isotropic Eliashberg theory in PBEsol gives YRhBi (F-43m) an isotropic Eliashberg Tc of 1.2 K.

isotropic Eliashberg theory in r2SCAN predicts that PtCuSi (Pnma) has an isotropic Eliashberg Tc of 0.5 K.

isotropic Eliashberg theory in PBEsol predicts that Ba2AlSi3 (P-6m2) has an isotropic Eliashberg Tc of 6.7 K.

isotropic Eliashberg theory in PBEsol gives Ti2MoB2 (Cmmm) an isotropic Eliashberg Tc of 0.8 K.